Task: estimate the r2SCAN meta-GGA result for an As dangling bond (backed by one Al, one Ga and one In) with added OH near the interface of Al2O3 on As-terminated In0.5Ga0.5As(001) (1.1 Å into the In0.5Ga0.5As from interface 1, the upper As-terminated (001) face of In0.5Ga0.5As against Al2O3) (remark: one site in one model; the site was built around H, so may be tight; a lower structure may be missing; the passivant doesn't stay bonded at the defect; the defect moves or rebonds away from this site; not checked against measurements).
Answer: OH binding energy (positive = bound) vs. the free radical, charge state 0 before and after 4.23 eV, OH removal energy to a free OH radical with E_F at the In0.5Ga0.5As valence-band maximum 3.95 eV, binding energy (positive if bound) relative to a free OH radical, Fermi level at mid-gap of In0.5Ga0.5As 4.04 eV and OH removal energy to a free OH radical with E_F at the In0.5Ga0.5As conduction-band minimum 4.14 eV

Q: What does HISS give for an N vacancy with added OH near the interface of Si3N4 on the polar faces of GaN (1.4 Å into the GaN from interface 1, the Ga face, (0001), of GaN against Si3N4) (remark: one site in one model; the passivant doesn't stay bonded at the defect; includes a wider rearrangement of the stack; not checked against measurements)?
A: The OH binding energy (positive = bound) vs. the free radical, charge state +2 before and after is 6.00 eV, the OH binding energy (positive = bound) vs. the free radical, charge state +1 before and after is 3.40 eV, the OH removal energy to a free OH radical with E_F at the GaN valence-band maximum is 5.05 eV and the binding energy (positive if bound) relative to a free OH radical, Fermi level at mid-gap of GaN is 4.75 eV.

Task: estimate the HISS result for a Si dangling bond (backed by three Si, a centre of the Pb family) with added OH near the interface of SiO2 on Si0.75Ge0.25(110) strained to Si (0.8 Å into the Si0.75Ge0.25 from interface 2) (remark: one site in one model; the site was built around H, so may be tight; a lower structure may be missing; not checked against measurements).
Answer: OH binding energy (positive = bound) vs. the free radical, charge state 0 before and after 4.39 eV, OH removal energy to a free OH radical with E_F at the Si0.75Ge0.25 valence-band maximum 4.38 eV, binding energy (positive if bound) relative to a free OH radical, Fermi level at mid-gap of Si0.75Ge0.25 4.39 eV and OH removal energy to a free OH radical with E_F at the Si0.75Ge0.25 conduction-band minimum 4.39 eV